Simulation summary

Formula & Space group & System & Theory & Remark & Result \\
\hline
VWGe4 & P4/mmm & (101) surface, 9.1 Å film & HSE & - & density of states N(E) averaged over approximately E$_F$ ± 0.2 eV 0.432 states/eV per atom \\
Ca$_3$Mg$_2$Zn$_2$ & - & (100) film, ~11 Å thick, indexed on the ordered crystal's axes, outermost Mg replaced by Cd & HSE & - & density of states N(E) averaged over approximately E$_F$ ± 0.2 eV 0.631 states/eV per atom \\
AgInSn3 & C2/m & (001) surface, 5.8 Å film & v2-sregTM & doubtful & density of states N(E) averaged over approximately E$_F$ ± 0.2 eV 0.407 states/eV per atom \\
tetragonal ordered In$_{0.5}$Ga$_{0.5}$Bi & I-42d, no. 122 & - & GGA-PBEsol & - & density of states N(E) averaged over approximately E$_F$ ± 0.2 eV 0.093 states/eV per atom; arithmetic mean of the Voigt and Reuss shear moduli 16.79 GPa; isotropic Young's modulus in the Voigt–Reuss–Hill (VRH) scheme 44.01 GPa; C$_{11}$ 54.01 GPa; C$_{12}$ 31.20 GPa; C$_{13}$ 31.10 GPa \\